Simulation summary

1. V3AlC (Cmcm): r2SCAN maximum phonon frequency 733 cm-1, average phonon frequency 341 cm-1, Debye temperature θ_D from the average phonon frequency 654 K, maximum phonon gap width Δω_max 178 cm-1, E_ZPE 63.4 meV atom⁻¹, gravimetric heat capacity at constant volume (298 K) 0.511 kJ/(kg K)
2. orthorhombic GaLaO3, CB electrons: HSE06 with spin–orbit coupling Seebeck coefficient (1e+18 cm⁻³ doping, 300 K) -396 μV K⁻¹, Seebeck coefficient (1e+19 cm⁻³ doping, 300 K) -201 μV K⁻¹, Seebeck coefficient (1e+20 cm⁻³ doping, 300 K) -72 μV K⁻¹
3. Sc4Y2S9 (P-3c1, #165): r2SCAN static dielectric constant 19.0
4. Sc2TeS2 (Immm, #71), CB electrons: r2SCAN with spin–orbit coupling (remark: The undoped crystal's own electrons and holes change the coefficient by 10 μV/K or more up to 10¹⁸ per cm³ at 900 K, and the second set's often at heavier doping and lower temperature too. Those values hang on the gap, and on giving electrons and holes the same relaxation time. r2SCAN usually makes a gap too narrow. HSE06 gives these bands a gap of 1.43 eV) (PF/τ)_max (300 K, abs(S) ≥ 100 μV/K) 7.4 ×10¹⁰ W/(m K² s)